With DFT-HSE06, we obtain for Pb₃Bi₂Si₃O₁₂ (P6₃/m, #176) a band gap by HSE06 of 4.22 eV. With DFT-HSE06, we obtain for potassium ferrite (KFeO₂) (Pna2₁, #33) a band gap by HSE06 of 4.72 eV. With DFT-HSE06, we obtain for MnV4O5 (P-1) a band gap by HSE06 of 2.81 eV. Calculations on iron(II) oxide (FeO) (R-3m, #166) with DFT-HSE06 yield a band gap by HSE06 of 0.00 eV.